Calculated properties

At the RPBE level, boundary diffusion of the substitutional-Ru/Al-site-vacancy pair along the Σ3 (112) symmetric tilt boundary with [1-10] tilt axis in CsCl-type RhAl (remark: not checked against measurements; the defect's lowest form includes an antisite, and might come apart; a path might leave an antisite behind; not relaxed in its magnetic state; a lower path may exist) shows a migration barrier in the easiest direction minus the bulk's of -0.55 eV and a migration barrier in the easiest direction minus the bulk's, plus the segregation energy of -1.55 eV.

At the DFT (PBEsol) level, diffusion of the pair of substitutional Si and a vacancy on Ta sites along the (10-13) twin boundary in WC-type TaN (remark: not checked against measurements; not relaxed in its magnetic state) shows a migration barrier in the easiest direction minus the bulk's of -1.13 eV and a migration barrier in the easiest direction minus the bulk's, plus the segregation energy of -4.54 eV.